Simulation summary

Within DFT (PBEsol), the Li3YBi2(10-10) surface (P-3m1) (16.1 Å slab) (remark: doubtful) is found to have a density of electronic states g(E) within roughly 0.2 eV on either side of the Fermi level of 0.110 states/eV per atom.
WGe2 (I4/mmm) was studied in DFT (PBEsol), where its density of electronic states g(E) within roughly 0.2 eV on either side of the Fermi level equals 0.279 states/eV per atom and its mean carrier speed at the Fermi energy equals 4.671 10⁵ m/s.
PtGa4 (Ccce) was studied in rev-vdW-DF2 (remark: doubtful), where its density of electronic states g(E) within roughly 0.2 eV on either side of the Fermi level equals 0.354 states/eV per atom.
the VIrO4(100) surface (Cmmm) (9.4 Å slab) was studied in DFT (LDA), where its density of electronic states g(E) within roughly 0.2 eV on either side of the Fermi level equals 0.732 states/eV per atom.
the TaTiC2(110) surface (P4/mmm) (4.4 Å slab) was studied in DFT (PBEsol), where its density of electronic states g(E) within roughly 0.2 eV on either side of the Fermi level equals 0.366 states/eV per atom.
A (110)-oriented film of LiAg2Ge (approx. thickness 9 Å, Mg instead of the outermost Ag) was studied in DFT (PBE), where its density of electronic states g(E) within roughly 0.2 eV on either side of the Fermi level equals 0.218 states/eV per atom.
Within DFT (PBE), the TiNiGe2(100) surface (Pmn2_1) (3.9 Å slab) is found to have a density of electronic states g(E) within roughly 0.2 eV on either side of the Fermi level of 0.613 states/eV per atom.
Within rVV10, the Sc3Pb(100) surface (I4/mmm) (6.5 Å slab) is found to have a density of electronic states g(E) within roughly 0.2 eV on either side of the Fermi level of 1.794 states/eV per atom.
the WMo(001) surface (Imma) (17.8 Å slab) was studied in DFT (r2SCAN), where its density of electronic states g(E) within roughly 0.2 eV on either side of the Fermi level equals 0.569 states/eV per atom.
Within BLYP, the MnP-type NiGe(001) surface (8.6 Å slab) is found to have a density of electronic states g(E) within roughly 0.2 eV on either side of the Fermi level of 0.503 states/eV per atom.
Within DFT (PBEsol), the anti-NiAs-type NbN(10-10) surface (10.3 Å slab) is found to have a density of electronic states g(E) within roughly 0.2 eV on either side of the Fermi level of 0.507 states/eV per atom.
BaMgGe (P4/nmm) was studied in DFT (PBEsol), where its density of electronic states g(E) within roughly 0.2 eV on either side of the Fermi level equals 0.124 states/eV per atom.